CrWO4 (Cmmm) by r2SCAN+U fit to orders, mean field → MFA Curie temperature from a fit to different magnetic orderings 205 K
Cl$_{6}$NiTc (R$\bar{3}$), transition: Curie by r2SCAN+rVV10 fit to orders, mean field → MFA Curie temperature from a fit to different magnetic orderings 297 K
Cs3Co2Fe2O8 (P1), transition: Curie by r2SCAN+U fit to orders → MFA Curie temperature from a fit to different magnetic orderings 2005 K
monoclinic bismuth manganite (C2/c), transition: Curie by r2SCAN+U fit to orders → MFA Curie temperature from a fit to different magnetic orderings 628 K, Weiss temperature θ from a fit to spin-configuration energies 541 K, width of the magnon spectrum from mapping the energies of magnetic orders onto a spin model 198 meV; vs experiment: BiMnO3 (monoclinic distorted perovskite): Curie-Weiss temperature = 130 K (magnetic susceptibility)
FeKO$_{3}$ (Fd$\bar{3}$m), transition: Curie by r2SCAN+U fit to orders → MFA Curie temperature from a fit to different magnetic orderings 211 K, Weiss temperature θ from a fit to spin-configuration energies 211 K, width of the magnon spectrum from mapping the energies of magnetic orders onto a spin model 52 meV, spin-wave stiffness D from energy mapping 82 meV Å²
weberite F$_{7}$FeNa$_{2}$Ni, transition: Curie by r2SCAN+U fit to orders → MFA Curie temperature from a fit to different magnetic orderings 144 K, Weiss temperature θ from a fit to spin-configuration energies -117 K, width of the magnon spectrum from mapping the energies of magnetic orders onto a spin model 40 meV, spin-wave stiffness D from energy mapping 106 meV Å²; vs experiment: Curie-Weiss temperature = -50 K
F$_{6}$Rb$_{2}$TiV (C2/m), transition: Curie by r2SCAN+U fit to orders, mean field → MFA Curie temperature from a fit to different magnetic orderings 697 K
FeNi$_{2}$O$_{6}$Sb (R3), transition: Curie by r2SCAN+U fit to orders → MFA Curie temperature from a fit to different magnetic orderings 251 K
Cr$_{3}$PbSe$_{6}$Tl (C2) by r2SCAN fit to orders, mean field → MFA Curie temperature from a fit to different magnetic orderings 299 K
Ra3Fe2O7 (Ccce) by r2SCAN+U fit to orders, mean field → MFA Curie temperature from a fit to different magnetic orderings 341 K
Mn2O3 (Cc), transition: Curie by r2SCAN+U fit to orders, mean field → MFA Curie temperature from a fit to different magnetic orderings 246 K
CoF$_{6}$Fe (P2$_{1}$/c), transition: Curie by r2SCAN+U fit to orders, mean field → MFA Curie temperature from a fit to different magnetic orderings 588 K